Calculated properties

[PET-OMAD-S+D3(BJ) (machine-learned potential)] Hf3ZrS5Se3 (space group P3m1, trigonal): shear modulus (Hill average) = 33.44 GPa, Young's modulus (Hill average) = 81.15 GPa, elastic constant C11 = 127.8 GPa, elastic constant C12 = 24.39 GPa, elastic constant C13 = 18.08 GPa, elastic constant C33 = 68.29 GPa
[MACE-MPA-0 (machine-learned potential)] Ta5Cr2 (space group C2/m, monoclinic), fixed Ta5Mo2 cell: shear modulus (Hill average) = 59.17 GPa, Young's modulus (Hill average) = 158.2 GPa, Poisson's ratio (Hill average) = 0.337, longitudinal speed of sound in a polycrystal = 4.179 km/s, transverse speed of sound in a polycrystal = 2.074 km/s, elastic Debye temperature = 267.4 K
[PBEsol+D3] BI3 (space group P63/m, hexagonal), under 8 GPa pressure: shear modulus (Hill average) = 25.46 GPa, Young's modulus (Hill average) = 65.14 GPa, elastic constant C11 = 99.37 GPa, elastic constant C12 = 29.04 GPa, elastic constant C13 = 27.55 GPa
[MACE-MPA-0 (machine-learned potential)] CdZr3N (space group Cmcm, orthorhombic): shear modulus (Hill average) = 54.29 GPa, Young's modulus (Hill average) = 142.8 GPa, Poisson's ratio (Hill average) = 0.315, longitudinal speed of sound in a polycrystal = 5.272 km/s, transverse speed of sound in a polycrystal = 2.741 km/s, elastic Debye temperature = 346.0 K
[PET-OMat-S (machine-learned potential)] Pd2Au2In3Sn (space group Pmm2, orthorhombic): shear modulus (Hill average) = 16.41 GPa, Young's modulus (Hill average) = 46.12 GPa, Poisson's ratio (Hill average) = 0.405, longitudinal speed of sound in a polycrystal = 3.081 km/s, transverse speed of sound in a polycrystal = 1.232 km/s, elastic Debye temperature = 151.7 K
[PBEsol] PbGeO4 (space group Cmmm, orthorhombic): shear modulus (Hill average) = 52.47 GPa, Young's modulus (Hill average) = 143.2 GPa, Poisson's ratio (Hill average) = 0.364, longitudinal speed of sound in a polycrystal = 5.500 km/s, transverse speed of sound in a polycrystal = 2.543 km/s, elastic Debye temperature = 375.4 K
[PBEsol] MgV2S4 (space group Imm2, orthorhombic), under 4 GPa pressure: shear modulus (Hill average) = 40.57 GPa, Young's modulus (Hill average) = 108.2 GPa, Poisson's ratio (Hill average) = 0.334, longitudinal speed of sound in a polycrystal = 6.499 km/s, transverse speed of sound in a polycrystal = 3.246 km/s
[MACE-MPA-0 (machine-learned potential)] Nb4Fe5Ge (space group P4/mmm): shear modulus (Hill average) = 61.92 GPa, Young's modulus (Hill average) = 166.7 GPa, elastic constant C11 = 230.5 GPa, elastic constant C12 = 145.1 GPa, elastic constant C13 = 152.9 GPa, elastic constant C33 = 264.6 GPa
[MACE-MPA-0 (machine-learned potential)] Y2SiGe (space group Amm2, orthorhombic): shear modulus (Hill average) = 58.20 GPa, Young's modulus (Hill average) = 139.9 GPa, Poisson's ratio (Hill average) = 0.202, longitudinal speed of sound in a polycrystal = 5.495 km/s, transverse speed of sound in a polycrystal = 3.358 km/s, elastic Debye temperature = 391.6 K
[SevenNet-l3i5 (machine-learned potential)] Zr4C2NO (space group Imma): shear modulus (Hill average) = 104.0 GPa, Young's modulus (Hill average) = 270.3 GPa, highest zone-centre vibration of the computed cell = 627.4 cm⁻¹, energy relative to the Cmmm order = -10.23 meV/atom, Poisson's ratio (Hill average) = 0.299, longitudinal speed of sound in a polycrystal = 7.301 km/s
[MACE-MPA-0 (machine-learned potential)] Hf4TiBN4 (space group I4/m): shear modulus (Hill average) = 161.1 GPa, Young's modulus (Hill average) = 401.4 GPa, elastic constant C11 = 486.6 GPa, elastic constant C12 = 146.7 GPa, elastic constant C13 = 139.3 GPa, elastic constant C33 = 546.5 GPa
[PBEsol] RbTlHg2Sb2 (space group P-3m1), on the lattice of CsTlHg2Sb2: shear modulus (Hill average) = 10.91 GPa, Young's modulus (Hill average) = 28.24 GPa, elastic constant C11 = 60.78 GPa, elastic constant C12 = 35.31 GPa, elastic constant C13 = 12.35 GPa, elastic constant C33 = 17.76 GPa
[MACE-MPA-0 (machine-learned potential)] CdSnCl6 (space group P312, trigonal): shear modulus (Hill average) = 9.07 GPa, Young's modulus (Hill average) = 23.76 GPa, elastic constant C11 = 31.06 GPa, elastic constant C12 = 14.15 GPa, elastic constant C13 = 14.26 GPa, elastic constant C33 = 42.23 GPa
[PET-OMat-S (machine-learned potential)] Al8PAs5Sb2 (space group R3m): shear modulus (Hill average) = 36.58 GPa, Young's modulus (Hill average) = 91.95 GPa, elastic constant C11 = 116.2 GPa, elastic constant C12 = 37.68 GPa, elastic constant C13 = 32.58 GPa, elastic constant C33 = 129.6 GPa
[PET-MAD-S 1.6+D3(BJ) (machine-learned potential)] KAu2As (space group Cmcm, orthorhombic): shear modulus (Hill average) = 9.13 GPa, Young's modulus (Hill average) = 24.82 GPa, Poisson's ratio (Hill average) = 0.359, longitudinal speed of sound in a polycrystal = 2.344 km/s, transverse speed of sound in a polycrystal = 1.097 km/s, elastic Debye temperature = 121.4 K
[PET-OMat-S (machine-learned potential)] SnSi5N8 (space group Pm, monoclinic): shear modulus (Hill average) = 88.00 GPa, Young's modulus (Hill average) = 226.2 GPa, Poisson's ratio (Hill average) = 0.285, Vickers hardness (empirical estimate) = 13.29 GPa, longitudinal speed of sound in a polycrystal = 8.762 km/s, transverse speed of sound in a polycrystal = 4.803 km/s